Calculations on hexagonal RbLiS [P6₃/mmc, #194] (at the lattice parameters of KLiS) with DFT-PBEsol yield a Hill shear modulus of 23.84 GPa, an aggregate Young's modulus Y (VRH) of 60.17 GPa, an elastic stiffness c11 of 76.25 GPa, an elastic stiffness c12 of 24.51 GPa and an elastic stiffness c13 of 31.26 GPa.

Experiment gives CdS (P63mc) a shear modulus of 15 GPa. Experiment gives CdS (hexagonal, P63mc) a Young's modulus of 42 GPa (293 K, polycrystal average from single-crystal data) and a Poisson's ratio of 0.38 (293 K, polycrystal average from single-crystal data). Experiment gives CdS (hexagonal, class 6mm, P63mc) a transverse speed of sound of 1800 m/s (piezoelectrically stiffened shear mode v4D). Experiment gives CdS (wurtzite, P63mc) a longitudinal speed of sound of 4.24 km/s. With MACE-MPA-0+D3(BJ) (machine-learned potential), we obtain for rocksalt cadmium sulfide a Hill shear modulus of 34.42 GPa, an aggregate Young's modulus Y (VRH) of 90.56 GPa, an energy relative to wurtzite of 49.35 meV per atom, a ν (Hill average) of 0.315, a speed of sound (longitudinal, polycrystalline) of 4.619 km/s and a transverse sound velocity v_t of the polycrystalline aggregate of 2.399 km/s.